Calculated properties

| formula | space group | case | method | remark | result |
|---|---|---|---|---|---|
| Mg2Ag3In (10-10) | P-3m1, No. 164 | film thickness 8.1 Å | HSE06 hybrid DFT | doubtful | electron work function 3.8 eV |
| Zr2TiSe3Te3 | Cm | sheet, 2 layers | r2SCAN+D3(BJ) | - | DOS near EF (about ±0.2 eV) 0.203 states/eV per atom |
| beta-As2Te3 | - | 2D slab, 1 ML | PBEsol+D3 | - | electron affinity χ 4.2 eV |
| SrCuZn2Ga | Imm2 | - | HSE06 hybrid DFT | - | calculated VBM–CBM gap 0.0 eV |
| AlAsO4 (100) | Cmmm, No. 65 | film thickness 6.0 Å | vdW-DF3-opt1 | - | electron affinity χ 8.1 eV |
| VNiGa (11-20) | P63/mmc, No. 194 | film thickness 4.1 Å | r2SCAN meta-GGA | - | calculated VBM–CBM gap 0.0 eV |
| In6N3PAs2 | P3m1, No. 156 | magnesium substituting for indium (MgIn) (site 1 of 6), 1 in every 18 substituted | HSE06 hybrid DFT | - | ΔE_sub -0.4 eV |
| Pb4SnS5 | C2/m | (010) surface, 8.3 Å film | r2SCAN+rVV10 | - | electron affinity χ 3.2 eV |
| Y3PdAl5 | P31m | neutral Y-on-Al antisite (9-fold site), 27-atom cell | TPSS | - | DOS near EF (about ±0.4 eV) 0.468 states/eV per atom |
| H4CuBO4Cl | P4/n | Al substituting for B, 1 in 4 | HSE06 hybrid DFT | doubtful: it includes the strain energy of another functional's geometry | ΔE_sub -1.1 eV |
| Ge5Si7 | P2, No. 3 | neutral germanium vacancy (VGe) (site 2 of 3), 48-atom supercell, Ge-rich conditions | r2SCAN+rVV10 | doubtful: it includes the strain energy of another functional's geometry | formation energy E_f 3.6 eV |
| RhIn6 | P4/mmm, No. 123 | neutral indium vacancy (VIn) (site 1 of 3), calculated in a cell of 28 atoms | r2SCAN meta-GGA | - | mean outward relaxation of the nearest neighbours around the defect -0.072 Å; largest displacement magnitude among host-lattice atoms 0.125 Å |
| SrMoO3 | Imma, No. 74 | - | HSE06 hybrid DFT | - | DOS near EF (about ±0.4 eV) 0.273 states/eV per atom |
| Cd4Zn4S5Te3 | P3m1, No. 156 | bromine substituting for sulfur (BrS) (site 5 of 5), 1 in every 15 substituted | HSE06 hybrid DFT | doubtful | net spin magnetic moment per cell 0.000 μB; largest on-site spin moment 0.000 μB |
| BaSrS2O8 | P-3m1, No. 164 | chlorine substituting for oxygen (ClO) (1-fold site), 1 in every 24 substituted | r2SCAN meta-GGA | - | cell length a 5.453 Å; cell length c 8.096 Å; avg. dopant–NN distance 2.665 Å; volume change per atom 2.365 % |
| Sr3MgAl8 | R3m, No. 160 | - | DFT (PBEsol) | - | DOS near EF (about ±0.4 eV) 0.550 states/eV per atom |